Calculations on NbPt3 (space group Pmmn) with r2SCAN yield an average net Bader charge per Nb atom of 1.71 e and an average net Bader charge per Pt atom of -0.57 e.
With r2SCAN+U, we obtain for Y2MnCrO6 (space group P2_1/c) an average net Bader charge per Y atom of 2.24 e, an average net Bader charge per Mn atom of 1.80 e, an average net Bader charge per Cr atom of 1.85 e and an average net Bader charge per O atom of -1.35 e.
Calculations on V2Ni3 (space group Cmcm) with r2SCAN yield an average net Bader charge per V atom of 0.98 e and an average net Bader charge per Ni atom of -0.65 e.
With r2SCAN, we obtain for FrAmF6 (space group R-3) an average net Bader charge per Fr atom of 0.98 e, an average net Bader charge per Am atom of 2.80 e and an average net Bader charge per F atom of -0.63 e.